Simulation summary

1. Rh3 cluster adsorbed on clean InP(110), lowest energy found, reactions with the surface allowed: PBEsol (remark: the same calculation in r2SCAN+rVV10 missed its lab check; an atom lies within the surface; it reacts with the surface, and a lower structure may well be missing) E$_{b}$/n relative to isolated adatoms (positive = attractive) 0.72 eV, formation energy per atom relative to the bulk metal 0.09 eV
2. zincite (ZnO), S–N complex ($\mathrm{S_{O}}$–$\mathrm{N_{O}}$), charge +2, spin 1/2, about C1 symmetry, nucleus: Zn with 3 O at 1.95 to 1.97 Å and 1 N at 2.05 Å, 2.05 Å from the atom with the most spin: DD-PBE0 on HSE06 geometries (remark: the isotropic part lacks core polarization) isotropic hyperfine coupling constant of ⁶⁷Zn -9.71 MHz, ⁶⁷Zn anisotropic hyperfine constant b (A∥ = a + 2b) 1.14 MHz
3. amorphous In-Ga-Zn oxide (In:Ga:Zn = 1:3:6), O atom (bonded to 4 Zn; 2.80 Å from the defect) at an O vacancy holding one H (charge +1; as H on metal; the missing O was bonded to 2 Ga and 2 Zn; nearest metals Zn at 1.8 Å, Ga at 1.9 Å, Ga at 2.4 Å, Zn at 2.4 Å and Ga at 3.5 Å): LAK on r2SCAN geometries (remark: such values missed their lab check; a learned potential made the glass; the sign means little, as η is near 1) ¹⁷O C_Q 1.77 MHz
4. wurtzite AlN in P6$_{3}$mc, no. 186, Zn–Mg complex ($\mathrm{Zn_{Al}}$–$\mathrm{Mg_{Al}}$), charge 0, spin 1, about Cs symmetry, nucleus: Al with 4 N at 1.84 to 1.92 Å, 3.84 Å from the atom with the most spin, mean of 2 alike: HSE06 (remark: the isotropic part lacks core polarization) smallest-magnitude principal component of A(²⁷Al) -11.1 MHz, intermediate-magnitude principal component of A(²⁷Al) -12.7 MHz, largest-magnitude principal value of the ²⁷Al hyperfine tensor -12.9 MHz